DFT results

Compound & Space group & Method & Volumetric mass density [g cm⁻³] & Signed distance to the hull of all other phases (positive above) [meV/atom] & Cohesive energy per atom [eV per atom] \\
\hline
SnZr2HfO8 & P2 & r²SCAN & 6.86 & 43 & 6.89 \\
SnIn4O8 & C2/m & r²SCAN & 6.27 & 96 & 4.50 \\